{"formula": "the gas-phase dissociative electron attachment e⁻ + SiCl(OEt) → SiCl⁻ + OEt", "xc": "r2SCAN-D4//ωB97X-D3(BJ)", "remark": "not checked against measurements; a structure keeps a stray imaginary mode", "thermochemical threshold Eth(0 K) [eV]": 3.17}